First-principles data

Cs2Ag2PdBr6 (C2/m) was studied in r2SCAN+rVV10, where its average QTAIM charge of Cs equals 0.85 e, its average QTAIM charge of Ag equals 0.45 e, its average QTAIM charge of Pd equals 0.40 e and its average QTAIM charge of Br equals -0.50 e. Mn4SnO8 (C2/m) was studied in r2SCAN+U, where its average QTAIM charge of Mn equals 1.81 e, its average QTAIM charge of Sn equals 2.54 e and its average QTAIM charge of O equals -1.22 e. Within r2SCAN+U, LiCoBO<sub>3</sub> (P-1) is found to have an average QTAIM charge of Li of 0.89 e, an average QTAIM charge of Co of 1.39 e, an average QTAIM charge of B of 2.41 e and an average QTAIM charge of O of -1.57 e. YSc<sub>2</sub>Ga<sub>6</sub> (P6/mmm) was studied in DFT-r2SCAN, where its average QTAIM charge of Y equals 1.50 e, its average QTAIM charge of Sc equals 1.46 e and its average QTAIM charge of Ga equals -0.74 e. Within DFT-r2SCAN, La<sub>2</sub>Pd<sub>6</sub>GeB (R-3m) is found to have an average QTAIM charge of La of 1.62 e, an average QTAIM charge of Pd of -0.54 e, an average QTAIM charge of Ge of -0.17 e and an average QTAIM charge of B of 0.15 e. Within DFT-r2SCAN, matlockite PbClF is found to have an average QTAIM charge of Pb of 1.51 e, an average QTAIM charge of Cl of -0.71 e and an average QTAIM charge of F of -0.80 e. Mg<sub>6</sub>AgGa<sub>5</sub> (Cmmm) was studied in DFT-r2SCAN, where its average QTAIM charge of Mg equals 1.53 e, its average QTAIM charge of Ag equals -1.63 e and its average QTAIM charge of Ga equals -1.51 e. Within DFT-r2SCAN, HfCu<sub>6</sub>Zn<sub>6</sub> (Immm) is found to have an average QTAIM charge of Hf of 1.63 e, an average QTAIM charge of Cu of -0.28 e and an average QTAIM charge of Zn of 0.01 e. Hf<sub>4</sub>Pd<sub>2</sub>In<sub>5</sub> (P2/m) was studied in DFT-r2SCAN, where its average QTAIM charge of Hf equals 1.37 e, its average QTAIM charge of Pd equals -1.46 e and its average QTAIM charge of In equals -0.51 e. V<sub>5</sub>W<sub>2</sub>Mo<sub>4</sub> (C2/m) was studied in DFT-r2SCAN, where its average QTAIM charge of V equals 0.51 e, its average QTAIM charge of W equals -0.40 e and its average QTAIM charge of Mo equals -0.43 e. Within r2SCAN+rVV10, C<sub>10</sub>H<sub>12</sub>BrNO<sub>4</sub> (P-1) is found to have an average QTAIM charge of C of 0.21 e, an average QTAIM charge of H of 0.08 e, an average QTAIM charge of O of -0.81 e, an average QTAIM charge of N of 0.37 e and an average QTAIM charge of Br of -0.15 e. HfCu<sub>3</sub>Zn (P2<sub>1</sub>/m) was studied in DFT-r2SCAN, where its average QTAIM charge of Hf equals 1.62 e, its average QTAIM charge of Cu equals -0.54 e and its average QTAIM charge of Zn equals 0.01 e. Ca<sub>6</sub>Pd<sub>2</sub>O (P2<sub>1</sub>/c) was studied in DFT-r2SCAN, where its average QTAIM charge of Ca equals 1.24 e, its average QTAIM charge of Pd equals -2.93 e and its average QTAIM charge of O equals -1.59 e. Within DFT-r2SCAN, Zr<sub>4</sub>VSe<sub>8</sub> (C2/m) is found to have an average QTAIM charge of Zr of 1.90 e, an average QTAIM charge of V of 1.24 e and an average QTAIM charge of Se of -1.11 e. Ca<sub>3</sub>N (P6<sub>3</sub>/mcm) was studied in r2SCAN+rVV10, where its average QTAIM charge of N equals -2.14 e. Within DFT-r2SCAN, Ba<sub>3</sub>Ag<sub>2</sub>N (C2/c) is found to have an average QTAIM charge of Ba of 1.22 e, an average QTAIM charge of Ag of -0.94 e and an average QTAIM charge of N of -1.77 e.